Calculated properties

Ba3HfTi2O9 in P-3m1, no. 164 | vdW-DF-cx | hole conductivity effective mass (directional harmonic mean) 1.145 mₑ